DFT results

Calculations on UNb<sub>2</sub>B<sub>4</sub> in Immm, no. 71 (without spin polarization) with r²SCAN yield a computed band gap of 0.0 eV.
With HSE, we obtain for NaAg<sub>3</sub>O<sub>2</sub> in Ibam, no. 72 a computed least direct gap of 1.78 eV.
Calculations on RuNa₂SbO₆ in R3̄, rhombohedral (transition: Néel) with r²SCAN fit to orders, Monte Carlo yield a Néel temperature by the fit to orders of 417 K.
Calculations on Na<sub>2</sub>AgCd<sub>2</sub>O<sub>2</sub>F<sub>3</sub> in P4/nmm, no. 129 with r²SCAN yield a magnetic moment of 0.0 μB per atom.
Calculations on La2NiBi4 in P-4m2 with r²SCAN+rVV10 yield a volume of 29 Å³ per atom.
With r²SCAN, we obtain for Na<sub>2</sub>AcAuO<sub>2</sub> in P-3m1, no. 164 a density of 6.92 g/cm³, an energy above competing phases of 137 meV/atom and a cohesive energy of 4.31 eV/atom.
With HSEsol, we obtain for Cs<sub>2</sub>RbI<sub>3</sub> in Immm, no. 71 a computed least direct gap of 4.83 eV, a computed band gap with spin-orbit coupling of 4.48 eV, a density of 3.77 g/cm³ and an energy above competing phases of 3 meV/atom.
With r²SCAN, we obtain for T2-W<sub>5</sub>SiB<sub>2</sub> a shear modulus of 163 GPa and a Young's modulus of 419 GPa.